| compound | symmetry | system | method | remark | result |
|---|---|---|---|---|---|
| 0.5 ML O(3-fold hollow)/Mo(110)-(2×1) | - | C atom (in C4H10O3P; bonded to 2 H and 2 C; one of 2 alike) of reacted BuPO3H2 (split into C4H10O3P (on Mo) and H (on O)), coverage 0.55 × 10¹⁴ cm⁻² | r²SCAN+rVV10 | other products may be lower | bond length C-H 1.10 Å; bond length C-C 1.52 Å; height above the adsorbate-free surface's top heavy atom 3.9 Å |
| monoclinic zirconium dioxide | P21/c | nitrogen–magnesium defect pair (N(O)–Mg(Zr)), charge +2, spin 1/2, on the O site with 3 Zr at a mean 2.09 Å, about C1 symmetry, nucleus: Zr with 6 O at 2.00 to 2.30 Å and 1 N at 2.63 Å, 2.63 Å from the atom with the most spin | PBEsol on HSE06 geometries | the isotropic part lacks core polarization | axial ⁹¹Zr hyperfine coupling b (A∥ = a + 2b) -3.28 MHz |
| amorphous In-Zn oxide (In:Zn = 1:1) | - | O atom (bonded to 4 Zn; 3.04 Å from the defect) at an O vacancy holding one H (charge -1; as H on metal; the missing O was bonded to 1 In and 2 Zn; nearest metals Zn at 1.7 Å, Zn at 1.9 Å, In at 2.1 Å, Zn at 3.3 Å and Zn at 3.5 Å) | DFT-r2SCAN | not checked against measurements; a learned potential made the glass; it may ionize in a larger cell; metals trap two of the electrons, and in HSE06 such forms are almost never as stable as charge +1; without the cell's charged background, about 0.2 eV higher per unit of positive charge; with the core hole its sign may differ | initial-state O 1s binding-energy shift (relative to its element's mean in the defect-free film) 0.04 eV; initial-state O 1s binding-energy shift (relative to the same atom without the defect) -0.02 eV |
| initially clean Si(111)-(2×2) adatom–rest-atom surface after adsorption of 15.6 F atoms per nm² | - | removal of one surface atom as SiF4(g), 1.53 nm² surface cell | RPBE//r²SCAN+rVV10 | not checked against measurements; a rebuilt layer, which a real surface needn't reach; an upper bound | removal energy (at the easiest site found, with any ligands taken from the surface) 1.24 eV |
| bare Pt(111) | - | ordered monolayer of the amine C6H7N (R-NH2 → RNH2*, R = phenyl), 3.75 molecules per nm², 1 per cell | rev-vdW-DF2 | this kind of calculation missed its lab check; such tilts were far too large | tilt of the tails from the surface normal 48 degrees |
| amorphous InZnO_x (In/Zn = 1/2) | - | In atom (bonded to 4 O; to 5 O without the defect; 2.64 Å from the defect) at an O vacancy (charge +2; the missing O was bonded to 2 In and 2 Zn; nearest metals Zn at 2.2 Å, In at 2.5 Å, Zn at 2.6 Å, In at 2.6 Å and Zn at 3.3 Å) | HSE06 on r²SCAN geometries | such values missed their lab check, which had only other elements; a learned potential made the glass | quadrupole coupling C_Q of ¹¹⁵In 173 MHz |
| the reaction Mo(N(CH3)2)* → Mo(CH3NCH2)* + H* on Mo/Si-terminated tetragonal MoSi2(110) | - | - | rev-vdW-DF2 | this method missed its lab check; the barrier may be too low, as DFT didn't follow the whole path | activation barrier from the adsorbed reactant 0.60 eV |
| trigonal divanadium nitride | P-31m | iron diffusion by exchange with a vacancy, on the V sublattice, in a pair with one V vacancy | optB86b-vdW on r²SCAN geometries | - | magnetic moment of Fe (at the transition state) 0 μB |
| interstitial B atom just below the stepped (211) surface of iridium | - | B areal density 1.4 nm⁻², energetically preferred site between 2.15 and 4.3 Å deep | BEEF-vdW on rescaled rev-vdW-DF2 geometries | the same calculation in rev-vdW-DF2 missed its lab check on pure metals | absorption energy (B taken from gaseous BH3 minus 3/2 H2, negative if exothermic) -0.26 eV; energy relative to B on the surface 1.64 eV |
| amorphous In-Ga oxide (In:Ga = 1:5) | - | O atom (of a hydroxyl; neighbours Ga at 1.88 Å (which has 4 O), Ga at 1.89 Å (5 O); H at 1.043 Å; 1.04 Å from the defect) at interstitial H (charge +1; as a hydroxyl; nearest metals Ga at 2.3 Å, Ga at 2.6 Å, Ga at 2.8 Å, Ga at 2.8 Å and Ga at 2.8 Å) | DFT-r2SCAN | such values missed their lab check; a learned potential made the glass | quadrupole coupling C_Q of ¹⁷O 4.86 MHz; field-gradient asymmetry η 0.45 |
| α-cristobalite SiO2(101) with 4.9 single silanols per nm² | - | band of the B-O stretch of O bonded to B and Si (mixed with the symmetric B-O stretch of OH bonded to B; one mode per cell) at the reacting site before the step B-O-H* + Hf(NMe2)4 → B-O-Hf(NMe2)3* + HNMe2 (earlier: BCl3 binds at O-H and loses Cl as HCl, then H2O replaces the grafted group's Cl with OH, releasing HCl (twice)), 1.6 nm² cell | DFT-PBEsol | such values missed their lab check in r2SCAN+rVV10 | harmonic wavenumber 1416 cm-1 |
| reactant complex of the oxygen-transfer reaction RuH2(PF3)3 + N2O → RuH2(O)(PF3)3 + N2 in the gas phase | - | 2S+1 = 1 | r²SCAN-D4//ωB97X-D3(BJ) | not checked against measurements | enthalpy at 298 K relative to the separated reactants -82.6 kJ/mol |
| In-Ga-Zn oxide (amorphous, 3:1:1 metal atomic ratio) | - | Zn atom (bonded to 4 O; 3.67 Å from the defect) at an O vacancy (charge 0; the missing O was bonded to 3 In; nearest metals In at 1.7 Å, In at 1.9 Å, In at 2.0 Å, In at 3.6 Å and Zn at 3.7 Å) | HSE06 on r²SCAN geometries | such values missed their lab check; a learned potential made the glass | quadrupole coupling C_Q of ⁶⁷Zn 27.8 MHz |
| β-Si3N4(0001) with 6.0 NH2 and 6.0 NH per nm², after adsorbing 1.3 HF per nm² | - | 1.50 nm² cell | rev-vdW-DF2//r²SCAN+rVV10 | - | shift of the vacuum level from the unmodified surface (against the potential deep in the slab) 0.07 eV |
| a-HfO2-coated a-InGaZn4O7 | - | O atom (bonded to 1 Ga at 1.95 Å, 1 Zn at 2.09 Å and 2 Hf at 2.24 to 2.27 Å; 2.8 Å from the defect's centre; 0.3 Å into the amorphous HfO2 from the interface) at a Zn vacancy with added H (charge +2; spin moment 1 μB; 2.5 Å into the amorphous InGaZn4O7 from the interface) in a stack | HSE06 ΔSCF | atoms' shifts narrowly missed their lab check; one small model of the interface; the mean of any spin-split line; includes a wider rearrangement of the stack; atoms move off their sites; the passivant doesn't stay bonded at the defect | core-level O 1s binding-energy shift (relative to the same atom without the defect) 0.74 eV |
| monoclinic hafnia | - | nitrogen–calcium defect pair (N(O)–Ca(Hf)), charge +1, spin 1, on the O site with 3 Hf at a mean 2.08 Å, about C1 symmetry, nucleus: Hf with 7 O at 2.06 to 2.30 Å and 1 N at 2.93 Å, 2.93 Å from the atom with the most spin | DFT-HSE06 | the isotropic part lacks core polarization | principal ¹⁷⁷Hf hyperfine value (smallest in size) 6.40 MHz; principal ¹⁷⁷Hf hyperfine value (middle in size) 6.53 MHz; principal ¹⁷⁷Hf hyperfine value (largest in size) 9.02 MHz |
| polar orthorhombic (Pca21) Hf0.5Zr0.5O2 with Gd on 12.5% of the cation sites and compensating vacancies on 3.12% of the O sites | - | uniform cation-plane-crossing switching path through Pbcm (oxygen crosses), (001) film, ε_biax = +2%, one quasirandom Hf14Zr14Gd4O62 cell | r²SCAN+rVV10 | - | mean travel of the anions relative to the cations 0.771 Å; effective charge of an anion over its travel -2.06 e |
| NiSi2 | Fm-3m | Co migration by the vacancy mechanism, on Ni's site, paired with a vacancy of Ni | RPBE on r²SCAN geometries | not checked against measurements | solute-vacancy binding energy (positive if they attract) 0.00 eV |
| cubic ordered In0.25Al0.75As | P-43m | nitrogen incorporated on the arsenic sublattice, alloy with ordered site occupancies, growth conditions best suited to forming the defect, μ_N − μ_N(elemental) = -2.01 eV, μ_As − μ_As(elemental) = 0 eV | r²SCAN with HSE06 band edges | not checked against measurements | formation energy with Fermi level at valence band top (charge 0) 2.51 eV; formation energy with Fermi level at valence band top (charge -1) 4.70 eV; formation energy with Fermi level at valence band top (charge -2) 6.71 eV; formation energy with Fermi level in mid gap 2.51 eV |
| Si on Sn's site in free-standing monolayer SnSe (puckered) | - | - | DFT-HSE06 | - | most stable charge with Fermi level in mid gap 0.00 e; highest stable charge 2 e; lowest stable charge 0.00 e |
| bare (0001)-oriented cobalt surface | - | F atom (in F5W; bonded to W) of the adsorbed product of the step WF6 → WF5* + F*, coverage 1.19 × 10¹⁴ cm⁻² | r²SCAN+rVV10 | the product may have lower forms | bond length F-W 1.85 Å; height above the adsorbate-free surface's top heavy atom 3.4 Å |
| previously adsorbate-free (100) face of MgO loaded with 11.4 HBr per square nanometer | - | 1.41 nm² surface cell | r²SCAN+rVV10 | a rebuilt layer, which a real surface needn't reach | shift of the vacuum level from the unmodified surface (against the potential deep in the slab) 3.09 eV |
| amorphous Ga-Zn oxide (Ga:Zn = 1:1) | - | O atom (of a hydroxyl; neighbours Zn at 1.96 Å (which has 4 O), Zn at 2.01 Å (4 O), Zn at 2.09 Å (4 O); H at 0.974 Å; 0.97 Å from the defect) at an O vacancy holding two H (charge +2; as one H on metal and a hydroxyl; the missing O was bonded to 2 Ga and 1 Zn; nearest metals Ga at 1.8 Å, Zn at 2.2 Å, Ga at 2.9 Å, Zn at 3.1 Å and Ga at 3.2 Å) | HSE06 ΔSCF on r²SCAN geometries | a learned potential made the glass; without the cell's charged background, about 0.2 eV higher per unit of positive charge | core-level O 1s binding-energy shift (relative to its element's mean in the defect-free film) 1.31 eV |
| 2H-aluminum nitride | - | silicon–gallium defect pair (Si(Al)–Ga(Al)), in the q = +1 charge state | DFT-r2SCAN | such values missed their lab check | initial-state N 1s binding-energy shift from the perfect crystal (one atom 1.1 Å from the defect's centre) 1.38 eV; initial-state N 1s binding-energy shift from the perfect crystal (one atom 2.4 Å from the defect's centre, the lower in value of 2 sorts there) 1.21 eV; initial-state N 1s binding-energy shift from the perfect crystal (one atom 2.4 Å from the defect's centre, the higher in value of 2 sorts there) 1.27 eV; initial-state N 1s binding-energy shift from the perfect crystal (mean over 2 atoms 2.5 Å from the defect's centre) 0.65 eV; initial-state N 1s binding-energy shift from the perfect crystal (one atom 3.2 Å from the defect's centre) 1.23 eV; initial-state N 1s binding-energy shift from the perfect crystal (one atom 3.3 Å from the defect's centre) 0.63 eV |
| bare Cu(111) | - | C atom (in C5H5; bonded to H and 2 C, and to Cu of the surface; one of 5 alike) of reacted LaCp3 (split into C10H10La (on Cu) and C5H5 (on Cu)), coverage 1.14 per nm² | r²SCAN ΔSCF on r²SCAN+rVV10 geometries | its lab check passed, but had no case like this; other products may be lower | core-level C 1s binding energy (from the Fermi level, calibrated to one measured line) 284.28 eV |
| In-Ga-Zn oxide (amorphous, 2:1:2 metal atomic ratio) | - | Ga atom (bonded to 4 O; 3.57 Å from the defect) at an O vacancy holding one H (charge +1; as H on metal; the missing O was bonded to 2 In and 1 Zn; nearest metals In at 2.0 Å, Zn at 2.1 Å, In at 2.1 Å, Zn at 2.9 Å and Ga at 3.6 Å) | LAK on r²SCAN geometries | such values missed their lab check; a learned potential made the glass | quadrupole coupling C_Q of ⁷¹Ga -18.3 MHz |
| reaction CH4* → CH3* + H* on Si-terminated IrSi(011) (axes b < a < c) precovered with 8.9 CH3 per nm² | - | surface cell area 1.57 nm² | rev-vdW-DF2 | this method missed its lab check on clean surfaces' barriers; the layer has a lower arrangement that the search missed; counts from the reactant's rearranged layer; the top may be too high, as its layer is in a higher form than the reactant's | reverse activation barrier from the separately adsorbed products 1.40 eV; energy of the transition state relative to the gas-phase reactant 1.77 eV; energy of the transition state less that on the clean surface, both relative to the gas 0.86 eV |
| N at the Σ5 (310)[001] symmetric tilt boundary in body-centred cubic W | - | interstitial solute, areal density 1.26 nm⁻² | LAK + Landauer transport | the same calculation in r2SCAN missed its lab check on pure metals' clean boundaries; may not be converged | specific resistance added to the clean boundary's 0.13 fΩ m²; specific resistance 1.42 fΩ m²; mean electron reflection probability 52.0 %; Landauer conductance per area 0.3669 ×10¹⁵ S/m² |
| GaAlAs2 (P-4m2) with O on 6.25% of the As sites (1.4×10²¹ cm⁻³) | - | ordered alloy, periodic array of neutral dopants, at the undoped r2SCAN lattice, site symmetry mm2, no spin-orbit coupling | LAK on r²SCAN geometries | not checked against measurements; another form is close in energy, and other methods may prefer it; the conduction band edge is ill-defined | shift on doping of the fourth-lowest level into which the conduction band edge splits (majority spin) 0.537 eV; spectral weight of the fourth-lowest level into which the conduction band edge splits (majority spin) 25 % |
| HfSi(210) surface reaction CH3F* → CH3* + F* (Si-terminated slab, cell edges b < c < a) | - | - | harmonic transition-state theory on optB88-vdW//rev-vdW-DF2 | the same calculation in rev-vdW-DF2 missed its lab check on barriers; a structure isn't fully relaxed | log10 of the forward rate constant in s⁻¹ (200 °C) 9.3; log10 of the forward rate constant in s⁻¹ (300 °C) 10.1; log10 of the forward rate constant in s⁻¹ (400 °C) 10.7; log10 of the backward rate constant in s⁻¹ (300 °C, per site at unit coverages) -5.1; log10 of the reaction probability per collision from the gas (300 °C) -0.1 |
| orthorhombic zirconium disilicide | Cmcm | platinum diffusion by exchange with a vacancy, on Zr's site, paired with a Zr vacancy, axes c < a < b, rich limits from the pure elements or spontaneous vacancy formation, competing phases ignored | DFT-r2SCAN | this method missed its lab check; diffusion in real samples may be far faster | activation energy of diffusion with equilibrium vacancies (Zr-rich) 6.53 eV; activation energy of diffusion with equilibrium vacancies (Si-rich) 4.94 eV |
| hexagonal lanthana | - | cobalt incorporated on the lanthanum sublattice, net magnetization 3 μB (q = -1), 2 μB (q = -2), metastable geometry for q = -2 | DFT-HSE06 | it has rearranged away from the named sites; one vibration describes it poorly; the host also self-traps holes; such values missed their lab check | emission width at 0 K (hole capture at charge -2) 0.39 eV |